Simulation summary

HSE06 hybrid DFT run on RbCN5O2 (P1, #1), Ba_Rb defect, 1 in 4 (remark: doubtful: it includes the strain energy of another functional's geometry) finished: substitution energy = -2.25 eV